Computed values

oxygen adsorbed on Os(0001) after dosing 1000 L O₂ at 250 K by PET-MAD (a learned potential) -> adsorption energy of the last O atoms -2.24 eV, mean O adsorption energy -2.95 eV
oxygen adsorbed on W(110) after dosing 1000 L O₂ at 350 K by the mean of r²SCAN and BEEF-vdW -> adsorption energy of the last O atoms -3.38 eV, mean O adsorption energy -3.85 eV